Calculated properties

Within r2SCAN+SOC, a neutral Y vacancy (V_Y) (site 1 of 3) in tetragonal Ag₄MgY₃ (space group P4/mmm) (32-atom cell, chemical potentials of the pure elements) (remark: doubtful: it includes the strain energy of another functional's geometry) is found to have a formation enthalpy of 1.80 eV.

Within PBEsol, a neutral La vacancy (V_La) in tetragonal Au₃Ga₄La₂Zn (space group P4̄m2) (30-atom cell, chemical potentials of the pure elements) is found to have a formation enthalpy of 4.21 eV.

Within SevenNet-0 (machine-learned potential), neutral B at an interstitial site (Bᵢ) in hexagonal Co₃Ta₄ (space group P6/mmm) (28-site supercell, μ_Co at the Co-rich limit) is found to have a formation enthalpy of -0.36 eV.

A neutral V vacancy in VW2CN2 (space group P-6m2) (24-atom cell, from the pure elements) was studied in HSE06 (remark: doubtful: it includes the strain energy of another functional's geometry), where its formation enthalpy equals 2.96 eV.